formula, space group, case, method, computed band-gap energy [eV], observed
orthorhombic GeSi₇, Pmm2, +1% uniaxial strain along [001], M06-2X, 3.0, -
trigonal Sr₃SSe₂, P3̄m1, at 0.5 GPa, WC, 2.1, -
hexagonal Co₉NiIr₂, P6̄2m, -, DFT (LDA), 0.0, -
rhombohedral BaTiO₃, -, -, HISS, 4.8, "BaTiO3 (perovskite): band gap 3.2 eV (approximate, undoped)"